Simulation summary

With Stillinger-Weber (force field), we obtain for HgZn4SSe4 (R3m) a mean atomic volume of 23.2 Å³/atom.

With MACE-MPA-0 (machine-learned potential), we obtain for the magnesium indium fluoride MgInF5 (C2/c) a mean atomic volume of 13.7 Å³/atom.